DFT-PBEsol predicts that BaAl₂ZrO₆ (R32, #155) (1.5 GPa) has a cell volume per atom of 10.8 Å³/atom.